With r2SCAN on HSE06 geometries, we obtain for the complex formed by lutetium at the hafnium position and interstitial copper in monoclinic hafnium dioxide (P2_1/c) (charge -1, spin 1/2, about C1 symmetry, nucleus: Lu with 7 O at 2.20 to 2.31 Å and 1 Cu at 2.64 Å, part of the defect, 2.64 Å from the atom with the most spin) (remark: this charge is never the stable one) a Voronoi atomic spin population ρ of 0.001 electrons.